Crystal & Theory & Remark & Activation barrier from the adsorbed reactant [eV] \\
\hline
Mo(OH)* → MoO* + H* on Mo(111) & rev-vdW-DF2 & this method missed its lab check & 1.02 \\
reaction Ru(EtCp)2* → Ru(cyclo[C(CHCH3)CHCHCHCH])(EtCp)* + H* on Ru(10-11) & RPBE//rev-vdW-DF2 & the reactant is unbound in this method, so this means little & 0.66 \\